DFT results

Ti2Sn in I4/mmm, (001) surface, 13.5 Å film
functional: MACE-MPA-0 (machine-learned potential)
surface energy: 2.26 J/m²

Cu₄Zn₂SnPbS₈ in Pm, #6
functional: PET-OMAD-S (machine-learned potential)
bulk modulus: 71 GPa